Calculated properties

crystal; case; theory; remark; ¹⁷O quadrupolar coupling constant C_Q [MHz]; asymmetry η_Q of the quadrupole coupling tensor
a-InGaZnO4 model prepared by cooling at 3 K/ps; O atom (bonded to 1 In, 1 Ga and 2 Zn at 1.94 to 2.18 Å), quenched sample no. 4, free of defects; DFT (r2SCAN); "such values missed their lab check; a learned potential made the glass"; 3.34; 0.30